DFT results

r²SCAN run on garnet-type Cd₃Sc₂Ge₃O₁₂ finished: magnetic moment = 0.00 μ_B/atom
r²SCAN run on LaMgSiO4F in C2/c finished: bulk modulus B_0 = 125 GPa
r2SCAN+rVV10 run on Sr₂CdS₃ in P3̄m1, trigonal finished: magnetic moment = 0.00 μ_B/atom
r2SCAN+rVV10 run on PdCO3 in P-3m1 finished: theoretical band-gap energy = 0.61 eV
r²SCAN run on HgBeTe₂ in I4̄2d, tetragonal finished: magnetic moment = 0.00 μ_B/atom
r²SCAN run on famatinite (Cu₃SbS₄), (102) face (remark: on (102), next to S) finished: dissociative chemisorption energy of H₂ with fragments on neighbouring sites at the r²SCAN level = -0.45 eV
r²SCAN run on CaCdZn2F8 in I-4 finished: magnetic moment = 0.00 μ_B/atom
r²SCAN run on Pd₁₆BeBi₇ in P1̄, triclinic finished: E_form = -0.23 eV/atom
r²SCAN run on Ta₂FeOsAl₂(221̄) slab in C2/m, monoclinic finished: surface energy = 2.48 J m⁻²
band alignment (HSE06, as a correction to r2SCAN+rVV10) run on LiNbO3-type lithium metatantalate(112̄0) slab, against: InP (remark: a learned potential puts a cut that couldn't be used 0.36 J/m² lower) finished: ΔE_c relative to InP (HSE06, most stable surface) = 0.52 eV, VBO for holes coming from InP (HSE06, most stable face) = 3.47 eV, HSE06 min(CBO, VBO) vs. InP = 0.52 eV
r²SCAN run on MnTiN₂ in R3̄m, rhombohedral finished: bulk modulus B_0 = 213 GPa
r2SCAN+D4 run on Ge₃AsTe₆ in P2₁/m, monoclinic finished: magnetic moment = 0.00 μ_B/atom
r²SCAN run on Hf₅Ti₂Sn₂N₆(0001) slab in P3̄m1, trigonal finished: WF = 5.04 eV
r²SCAN run on copper(I) hexafluoroarsenate (CuAsF₆) in C2/m, monoclinic, (112̄) face finished: surface energy = 0.08 J m⁻²
r²SCAN run on L12 NiPt₃(221) slab finished: surface energy = 1.91 J m⁻²
HSE run on Tl3Y3WO12 in R3 finished: theoretical E_g (direct) = 3.48 eV